- amorphous InGaZnO4 of low density (4.75 g/cm³), O atom (neighbours Ga at 1.83 Å (which has 3 O), Ga at 1.91 Å (4 O), In at 2.17 Å (5 O); 3.24 Å from the defect) at an O vacancy (charge +1; the missing O was bonded to 1 In and 1 Ga; nearest metals Ga at 1.9 Å, In at 1.9 Å, In at 3.2 Å, Zn at 3.5 Å and Zn at 3.9 Å): r2SCAN meta-GGA (remark: not checked against measurements; a learned potential made the glass; this form is never the stable one in HSE06) ¹⁷O isotropic hfcc -41.7 MHz, smallest-magnitude ¹⁷O A-tensor principal component -30.0 MHz, intermediate-magnitude principal component of the oxygen-17 hyperfine interaction -30.7 MHz, principal ¹⁷O HFCC (largest in magnitude) -64.3 MHz
- amorphous Ga-Zn oxide (Ga:Zn = 5:1), O atom (neighbours Ga at 1.80 Å (which has 4 O), Ga at 1.83 Å (3 O); 2.41 Å from the defect) at an O vacancy (charge +1; the missing O was bonded to 3 Ga; nearest metals Ga at 1.8 Å, Ga at 2.1 Å, Ga at 2.6 Å, Ga at 3.1 Å and Ga at 3.1 Å): r2SCAN meta-GGA (remark: not checked against measurements; a learned potential made the glass; this form is never the stable one in HSE06) ¹⁷O isotropic hfcc -68.0 MHz, smallest-magnitude ¹⁷O A-tensor principal component -50.0 MHz, intermediate-magnitude principal component of the oxygen-17 hyperfine interaction -52.0 MHz, principal ¹⁷O HFCC (largest in magnitude) -104 MHz
- In-Ga-Zn oxide (amorphous, 2:3:1 metal atomic ratio), O atom (neighbours Ga at 1.91 Å (which has 3 O), Zn at 1.99 Å (4 O), In at 2.09 Å (5 O), Zn at 2.10 Å (5 O); 2.51 Å from the defect) at an O vacancy (charge +1; the missing O was bonded to 1 In and 2 Ga; nearest metals Ga at 1.8 Å, Ga at 2.0 Å, In at 2.3 Å, Ga at 3.4 Å and Zn at 3.6 Å): LAK on r2SCAN geometries (remark: not checked against measurements; a learned potential made the glass; this form is never the stable one in HSE06) ¹⁷O isotropic hfcc -88.0 MHz, smallest-magnitude ¹⁷O A-tensor principal component -75.0 MHz, intermediate-magnitude principal component of the oxygen-17 hyperfine interaction -75.0 MHz, principal ¹⁷O HFCC (largest in magnitude) -113 MHz
- amorphous Ga2O3, O atom (neighbours Ga at 1.90 Å (which has 4 O), Ga at 1.99 Å (4 O), Ga at 2.08 Å (6 O), Ga at 2.09 Å (5 O); 2.26 Å from the defect) at an O vacancy (charge +1; the missing O was bonded to 3 Ga; nearest metals Ga at 1.7 Å, Ga at 1.9 Å, Ga at 2.0 Å, Ga at 3.1 Å and Ga at 3.4 Å): HSE06 on r2SCAN geometries (remark: not checked against measurements; a learned potential made the glass; this form is never the stable one in HSE06) ¹⁷O isotropic hfcc -148 MHz, smallest-magnitude ¹⁷O A-tensor principal component -129 MHz, intermediate-magnitude principal component of the oxygen-17 hyperfine interaction -129 MHz, principal ¹⁷O HFCC (largest in magnitude) -187 MHz